DFT results

When a surface Si atom (bonded to 4 Si, and to Ru of the adsorbate; 1.9 Å below the adsorbate-free surface's top heavy atom) beside reacted RuO4 (split into HO3Ru (with H from the slab, on Si) and O (on Si)) on Si(110) surface with each outermost Si atom capped by one H atom (coverage 0.80 × 10¹⁴ cm⁻²) is calculated with r2SCAN+rVV10 (remark: other products may be lower), the shortest Si–Si bond is 2.32 Å, the longest Si-Si bond distance is 2.55 Å and the Si–Ru bond length to the adsorbate is 2.43 Å.